Simulation summary

BaMg4Pd (Pmma, no. 51), V_Ba^0 center, 24-atom supercell, elemental reference states by r2SCAN+SOC (remark: doubtful: it includes the strain energy of another functional's geometry) => formation energy E_f 2.14 eV
Sr4Ca3Zn2 (C2/m, no. 12) by PBEsol => electronic DOS in a window of about ±0.2 eV centered on the Fermi energy 1.257 states/eV per atom, Hill shear modulus 4.56 GPa, E_VRH 12.56 GPa, Poisson's ratio (Voigt–Reuss–Hill average) 0.378, longitudinal wave velocity of the polycrystalline aggregate 2.876 km s⁻¹, aggregate shear-wave velocity VS 1.272 km s⁻¹